Simulation summary

GaAlPSb in R3m, No. 160, Sn replacing Al (Sn_Al), 1 of 7 replaced
functional: DFT (PBE)
remark: doubtful: it includes the strain energy of another functional's geometry
ΔE_sub: 1.1 eV

NdCo₂Ge₂ in I4/mmm, No. 139
functional: PET-OMat-S (machine-learned potential)
remark: not the ground state
atomic volume: 17 Å³ per atom

CsCl-type RhIn in Pm-3m, (110) surface, 6.8 Å film
functional: DFT (PBEsol)
specific surface energy: 1.3 J m⁻²

VN(1 1 0) slab in F-43m, No. 216, film 10.8 angstroms in thickness
functional: DFT (LDA)
work function Φ: 4.8 eV
experiment: VN (Fm-3m): work function = 3.56 eV

Cs5RbO2Br2 in I4/mmm
functional: MACE-MPA-0 (machine-learned potential)
Debye temperature from elastic constants: 155.6 K

SiGe₂N₄(0 1 0) slab in P2₁/m, No. 11, film 7.6 angstroms in thickness
functional: PBE0@PBE
calculated smallest valence-to-conduction band gap at the same k-point: 2.928 eV

HfTaS₃Se in P3m1, No. 156, Nb replacing Hf (Nb_Hf), 1 of 4 replaced
functional: r2SCAN+rVV10
electronic DOS in a window of about ±0.4 eV centered on the Fermi energy: 0.399 states/eV per atom

MoVSe₄ in P-6m2, No. 187, Bi replacing Mo (Bi_Mo), 1 of 4 replaced
functional: PBE+D3(BJ)
cell parameter a: 3.390 angstrom
c lattice constant: 12.30 angstrom
average of the 6 shortest interatomic distances from the doping site: 2.771 angstrom
relative change in volume per atom: 4.806 %

GaAl₂As₃(1 0 0) slab in I-4m2, No. 119, film 10.1 angstroms in thickness
functional: PBE+D3(BJ)
remark: doubtful: it includes the strain energy of another functional's geometry
specific surface energy: 1.0 J m⁻²

La12AlGaAs2 in I4/mmm
functional: DFT (LDA)
electronic DOS in a window of about ±0.4 eV centered on the Fermi energy: 1.083 states/eV per atom

Th₃FePt₂Pb₃ in P-6, No. 174
functional: rev-vdW-DF2
calculated electronic band gap: 0.0 eV

AlBN2 in Cm
functional: DFT (PBE)
calculated electronic band gap: 2.2 eV

TaNbC₂(11-20) slab in P-6m2, No. 187, film 3.7 angstroms in thickness
functional: DFT (PBEsol)
remark: doubtful
work function Φ: 4.1 eV

Zr₂Sn₂SSe₇ in Cm, No. 8, sheet, thickness of 2 layers
functional: PBE+D3(BJ)
mean NN distance: 2.651 angstrom
separation of the outermost nuclei along the surface normal: 9.317 angstrom
mean interlayer distance: 6.064 angstrom

HfSnO4, (010) film, about 7 Å thick ({100} on the underlying tetragonal axes), with S for the outermost O
functional: optB88-vdW
calculated smallest valence-to-conduction band gap at the same k-point: 1.488 eV

rock-salt NaBr(1 1 0) slab, film 10.5 angstroms in thickness
functional: DFT (r2SCAN)
valence band maximum below the vacuum level: 6.2 eV